* Ru3Zn (P-6m2), -1% biaxial strain in the (10-10) plane: r²SCAN volume per atom 13 Å3/atom
* Al4As2NSb (I-4, no. 82): HSE06 volume per atom 20 Å3/atom